hexagonal Ti2InN (0001)/orthorhombic SrCO3 (001) by r²SCAN+rVV10 (remark: this method failed a lab check: work of separation) → separation work 0.60 J m-2
cubic NiSi2 (111)/tetragonal MoSi2 (001) by r²SCAN+rVV10 → separation work 2.62 J m-2, closest atomic contact across the interface 2.26 Å, CPD 0.01 eV
orthorhombic ZrSi (010)/tetragonal Zr3Si (100) by r²SCAN+rVV10 → separation work 3.19 J m-2, closest atomic contact across the interface 2.40 Å, CPD 0.98 eV
trigonal Si3N4 (10-10)/orthorhombic LaAsTe (001) by r²SCAN+rVV10 → separation work 1.94 J m-2, closest atomic contact across the interface 2.37 Å, interface dipole potential step ΔV 0.12 eV
Ni(111) on O-ended PdCoO2(0001) (delafossite structure) by r²SCAN+rVV10 → ideal work of separation (W_sep) 3.33 J m-2, work of adhesion (capped at twice the metal surface energy) 3.33 J m-2, wetting angle θ 70 deg, interfacial distance 1.83 Å
tetragonal Ni3P (110)/cubic TaRuSb (110) by r²SCAN+rVV10 (remark: this method failed a lab check: work of separation) → separation work 2.92 J m-2
tetragonal Ga2AsP (100) [zincblende (110)]/trigonal BaMg2As2 (0001) by r²SCAN+rVV10 → separation work 0.89 J m-2, closest atomic contact across the interface 2.45 Å, interface dipole potential step ΔV 1.40 eV
cubic Ir2P (110)/cubic La2Hf2O7 (110) by r²SCAN+rVV10 (remark: this method failed a lab check: work of separation) → separation work 1.02 J m-2
cubic Ag (111)/orthorhombic BiGaO3 (100) by r²SCAN+rVV10 (remark: this method failed a lab check: work of separation) → separation work 0.75 J m-2
Pnma Ni2Ge(101) on I4/mmm Bi2O2Se(103) by r²SCAN+rVV10 (remark: this method failed a lab check: work of separation) → separation work 1.43 J m-2
tetragonal Nb5Si3 (100)/tetragonal Fe2B (001) by r²SCAN+rVV10 → separation work 4.41 J m-2, closest atomic contact across the interface 2.09 Å, CPD -0.88 eV
orthorhombic Au2O3 (100)/cubic CaF2 (111) by r²SCAN+rVV10 → separation work 0.46 J m-2, closest atomic contact across the interface 2.05 Å, interface dipole potential step ΔV 0.79 eV
cubic RbF (100)/monoclinic PbTi3O7 (001) by r²SCAN+rVV10 → separation work 1.00 J m-2, closest atomic contact across the interface 1.91 Å, interface dipole potential step ΔV -2.39 eV
tetragonal ZnF2 (110)/tetragonal ZrSiO4 (100) by r²SCAN+rVV10 → separation work 0.83 J m-2, closest atomic contact across the interface 2.09 Å, interface dipole potential step ΔV 1.26 eV
I-42d CuBSe2(101) on Cm ScAl3N4(010) [wurtzite (11-20)] by r²SCAN+rVV10 → separation work 1.38 J m-2, closest atomic contact across the interface 1.91 Å, interface dipole potential step ΔV 1.20 eV
Tl (0001) in contact with MoSi2 (110) by r²SCAN+rVV10 → ideal work of separation (W_sep) 1.34 J m-2, work of adhesion (capped at twice the metal surface energy) 0.94 J m-2, wetting angle θ 0 deg, interfacial distance 2.69 Å
cubic TiW (110) [bcc (110)]/tetragonal AlGaAs2 (112) [zincblende (110)] by r²SCAN+rVV10 (remark: this method failed a lab check: work of separation) → separation work 2.66 J m-2
cubic ScPdSb (110)/SiC (110) (F-43m) by r²SCAN+rVV10 → separation work 2.33 J m-2, closest atomic contact across the interface 2.21 Å, interface dipole potential step ΔV -1.10 eV
tetragonal Cu2CdSnTe4 (101)/tetragonal SnO2 (110) by r²SCAN+rVV10 → separation work 1.16 J m-2, closest atomic contact across the interface 1.99 Å, interface dipole potential step ΔV -1.08 eV
cubic TaN (100)/hexagonal NbN (10-10) by r²SCAN+rVV10 → separation work 2.59 J m-2, closest atomic contact across the interface 1.91 Å, CPD -2.53 eV
P63/mmc InGaO3(0001) on Pn-3m Cu2O(111) by r²SCAN+rVV10 → separation work 1.25 J m-2, closest atomic contact across the interface 1.84 Å, interface dipole potential step ΔV -0.40 eV
cubic HoTl (100)/cubic KI (100) by r²SCAN+rVV10 (remark: this method failed a lab check: work of separation) → separation work 0.37 J m-2
hexagonal AlN (10-10)/orthorhombic AlTaO4 (010) by r²SCAN+rVV10 → separation work 3.02 J m-2, closest atomic contact across the interface 1.83 Å, interface dipole potential step ΔV 0.86 eV
cubic GaAs (110)/cubic SrTiO3 (110) by r²SCAN+rVV10 → separation work 1.17 J m-2, closest atomic contact across the interface 1.96 Å, interface dipole potential step ΔV 1.12 eV
cubic Cs2SnCl6 (100)/tetragonal WO3 (001) by r²SCAN+rVV10 → separation work 0.14 J m-2, closest atomic contact across the interface 3.08 Å, interface dipole potential step ΔV -0.66 eV
Ta (110) in contact with Y2Si2O7 (110) by r²SCAN+rVV10 (remark: this method failed its lab check) → ideal work of separation (W_sep) 1.53 J m-2, work of adhesion (capped at twice the metal surface energy) 1.53 J m-2, wetting angle θ 118 deg
Pnnm CaCl2(100) on F-43m BP(100) by r²SCAN+rVV10 → separation work 0.34 J m-2, closest atomic contact across the interface 2.12 Å, interface dipole potential step ΔV 0.10 eV
cubic LaMg2 (111)/hexagonal Ti (0001) by r²SCAN+rVV10 → separation work 2.65 J m-2, closest atomic contact across the interface 2.73 Å, CPD -1.57 eV
Re (0001) in contact with ZnO (10−10) by r²SCAN+rVV10 (remark: this method failed a lab check: a work of adhesion's change between two substrates) → ideal work of separation (W_sep) 1.94 J m-2, work of adhesion (capped at twice the metal surface energy) 1.94 J m-2, wetting angle θ 113 deg
P-3m1 SiTe2(01-11) on I4/mmm SnF4(001) by r²SCAN+rVV10 (remark: this method failed a lab check: work of separation) → separation work 0.22 J m-2
tetragonal BaTe2 (101)/monoclinic HfSe3 (101) by r²SCAN+rVV10 → separation work 0.57 J m-2, closest atomic contact across the interface 3.08 Å, interface dipole potential step ΔV -0.77 eV
cubic BN (100)/tetragonal TmOI (001) by r²SCAN+rVV10 → separation work 0.25 J m-2, closest atomic contact across the interface 3.20 Å, interface dipole potential step ΔV 0.29 eV